Computed values

Formula; Space group; Case; Theory; Remark; Highest zone-center phonon [cm-1]
C4H12F4O2S2Sn2; P-1, No. 2; at 6 GPa; r²SCAN+D3(BJ); without LO-TO splitting; 3247